r2SCAN+rVV10 gives GaScO3 (space group R3c, No. 161) a calculated band gap of 4.6 eV.

HSE06 hybrid DFT predicts that the (110) surface of half-Heusler ScAuSn (space group F-43m) (6.9 Å film) has a calculated band gap of 0.0 eV.

r2SCAN meta-GGA gives Ca4Si5Ge3 (space group R3m, No. 160) a calculated band gap of 0.0 eV.

DFT (PBEsol) gives a slab model of the (111) surface of Mo (thickness ≈ 13 Å, In substituted for the outermost Mo) a calculated band gap of 0.0 eV.

HSE06@PBE predicts that Cd3ZnTe4 (space group P-43m, No. 215) has a calculated band gap of 1.6 eV.

DFT (PBEsol) gives a 2D sheet of rhombohedral MoS2 (2 layers thick) a calculated band gap of 1.2 eV.

revPBE predicts that an Al2GaP3(11-20) slab (space group P3m1, No. 156) (slab thickness = 7.7 Å) has a calculated band gap of 1.4 eV.

rev-vdW-DF2 predicts that a sheet of InGa5Te6 (space group Cm) (1 layer) has a calculated band gap of 1.3 eV.

HSE06+D3(BJ) predicts that Sb2Se3 (space group Pnma, No. 62) has a calculated band gap of 1.2 eV. Measurements on it find a band gap of 1.2 eV (orthorhombic).

HSE06@PBE gives a RbCs2I3(110) slab (space group I4/mmm, No. 139) (slab thickness = 3.8 Å) a calculated band gap of 4.7 eV.

DFT (PBE) gives BiIn2Au3 (space group C2/m, No. 12) a calculated band gap of 0.0 eV.

DFT (PBEsol) predicts that a 2D sheet of MgI2 has a calculated band gap of 3.6 eV.